First-principles data

r²SCAN predicts that tetragonal HfTi2V2N5 in I4/mmm has an electronic density of states near the Fermi level (within about 0.4 eV) of 0.566 states/eV per atom.
r²SCAN gives Rh substituting for Ir in Ca2La2Ir in P2/m (1 in 6) an electronic density of states near the Fermi level (within about 0.4 eV) of 0.894 states/eV per atom.
BEEF-vdW gives trigonal Nb8CN3 in P-3m1 an electronic density of states near the Fermi level (within about 0.4 eV) of 0.440 states/eV per atom.
optB88-vdW gives a P atom occupying a C lattice site (site 1 of 2) in Nb4AlC3 MAX phase (4.17% P doping) an electronic density of states near the Fermi level (within about 0.4 eV) of 0.340 states/eV per atom.
r²SCAN predicts that a neutral Ni-site vacancy (4-fold site) in tetragonal Ca2Ni3CuGa4 in P-4m2 (supercell of 30 atoms) has an electronic density of states near the Fermi level (within about 0.4 eV) of 0.518 states/eV per atom.
SOGGA gives Hg substituting for Ga (site 3 of 3) in Sr2Ir3AgGa4 in C222 (1 in 12) an electronic density of states near the Fermi level (within about 0.4 eV) of 0.456 states/eV per atom.
optB88-vdW predicts that triclinic WCr5 in P-1 has an electronic density of states near the Fermi level (within about 0.4 eV) of 0.774 states/eV per atom.
rev-vdW-DF2 predicts that a neutral Pd interstitial in tetragonal BaPdSn3 in I4mm (supercell of 25 atoms) has an electronic density of states near the Fermi level (within about 0.4 eV) of 0.327 states/eV per atom.